Formula & Symmetry & Case & Theory & Remark & Result & lab value \\
\hline
Zn2SeTe & P3m1 & - & HSE06 & - & theoretical Eg^dir 1.468 eV & ZnSe0.5Te0.5 (alloy, F-43m): band gap = 2.3 eV \\
Pb4GeTe5 & R-3m & - & HSE06 & - & theoretical Eg^dir 1.022 eV & - \\
C16H8F6O6S2 & P-1 & at 6 GPa & RS-DDH & - & theoretical Eg^dir 3.572 eV & - \\
potassium lanthanum sulfide & R-3m & - & HSE06 & - & theoretical Eg^dir 3.825 eV; hole eff. mass (directional harmonic avg.) 0.749 m₀ & - \\
FeGaAl & I4mm & at 8 GPa & PBE0 & - & theoretical Eg^dir 2.181 eV & - \\
tetragonal rutile tin dioxide & - & - & HSE06 & - & theoretical Eg^dir 2.840 eV & band gap = 3.5 eV (approximate) \\
calcium zirconate & Amm2 & on the lattice of PbZrO3 & M05-2X & - & theoretical Eg^dir 8.540 eV; median energy of optical excitations 12.77 eV & - \\
Pb4Hg2S5Se & P3m1 & - & r2SCAN & doubtful & theoretical Eg^dir 0.582 eV & - \\